Computed values

Crystal; System; Functional; Remark; Result
hydroxylated (-111) surface of monoclinic ZrO2 with 4.5 bridging OH groups per nm²; "surface Zr atom (bonded to 6 O, and to Cl of the adsorbate; 1.5 Å below the adsorbate-free surface's top heavy atom; one of 2 alike) beside intact adsorbed TiCl4, surface concentration Γ = 0.75 nm⁻²"; HSE06 ΔSCF on r2SCAN+rVV10 geometries; "its lab check passed, but had no case like this; a bond of the surface opens; less sure for a transition metal in a compound"; core-level Zr 3d5/2 binding-energy shift (relative to the substrate's own line) 0.16 eV
bare Ir(111); Zr atom (bonded to 4 N, and to 2 Ir of the surface) of intact adsorbed Zr(NEtMe)4, coverage 0.63 per nm²; RPBE ΔSCF on r2SCAN+rVV10 geometries; "not checked against measurements; less sure for a transition metal in a compound"; core-level Zr 3d5/2 binding-energy shift (relative to Zr bonded to 4 N in gaseous Zr(NEtMe)4, after adding the adsorbate-free surface's work function) 0.44 eV
gaseous zirconium tetrafluoride (ZrF4); Zr atom (bonded to 4 F), isolated molecule; all-electron r2SCAN ΔSCF on r2SCAN+rVV10 geometries; "its lab check passed, but lacked some of these elements; less sure for a transition metal in a compound"; core-level Zr 3d5/2 binding-energy shift (relative to Zr bonded to 4 Cl in gaseous ZrCl4) 1.24 eV
(101)-oriented α-cristobalite SiO2 with a single-silanol surface concentration of 4.9 × 10¹⁴ cm⁻²; "Zr atom (in C6H17N3Zr; bonded to 3 N, and to 2 O of the surface) of the adsorbed product of the step O-Zr(NMe2)3* + H → O-Zr(NMe2)2(NMeCH2)* + H2 (earlier: Zr(NMe2)4 binds at O-H and loses NMe2 as HNMe2), surface concentration Γ = 0.61 nm⁻²"; r2SCAN ΔSCF on r2SCAN+rVV10 geometries; "not checked against measurements; the product may have lower forms; less sure for a transition metal in a compound"; "core-level Zr 3d5/2 binding-energy shift (relative to Zr bonded to 4 N in gaseous Zr(NMe2)4) 0.48 eV; initial-state part of the Zr 3d5/2 shift (relative to Zr bonded to 4 N in gaseous Zr(NMe2)4) 1.26 eV; final-state (screening) part of the Zr 3d5/2 shift (relative to Zr bonded to 4 N in gaseous Zr(NMe2)4) -0.78 eV"